a-Ga$_{2}$O$_{3}$, Ga atom (bonded to 4 O and 1 H; to 5 O without the defect; 1.74 Å from the defect) at an O vacancy holding two H (charge +2; as one H on metal and a hydroxyl; the missing O was bonded to 3 Ga; nearest metals Ga at 1.8 Å, Ga at 1.9 Å, Ga at 2.3 Å, Ga at 3.0 Å and Ga at 3.7 Å) by r2SCAN (remark: such values missed their lab check; a learned potential made the glass) -> ⁷¹Ga quadrupolar coupling constant C_Q -9.0 MHz, EFG asymmetry parameter η 0.78
non-crystalline Ga-Zn oxide of metal composition Ga:Zn = 5:1, Ga atom (bonded to 4 O at 1.78 to 1.89 Å), melt-quench model no. 7, without defects by HSE06 on r2SCAN geometries (remark: such values missed their lab check; a learned potential made the glass) -> ⁷¹Ga quadrupolar coupling constant C_Q -15.1 MHz
non-crystalline Ga-Zn oxide of metal composition Ga:Zn = 1:1, Ga atom (bonded to 4 O; 3.73 Å from the defect) at an O vacancy (charge 0; the missing O was bonded to 2 Ga and 1 Zn; nearest metals Ga at 1.5 Å, Ga at 1.7 Å, Ga at 3.5 Å, Ga at 3.6 Å and Zn at 3.6 Å) by LAK on r2SCAN geometries (remark: such values missed their lab check; a learned potential made the glass; includes a lasting rearrangement of the glass) -> ⁷¹Ga quadrupolar coupling constant C_Q 13.9 MHz
non-crystalline Ga-Zn oxide of metal composition Ga:Zn = 2:1, Ga atom (bonded to 4 O at 1.83 to 1.88 Å), melt-quench model no. 6, without defects by r2SCAN (remark: such values missed their lab check; a learned potential made the glass) -> ⁷¹Ga quadrupolar coupling constant C_Q -21.1 MHz, EFG asymmetry parameter η 0.65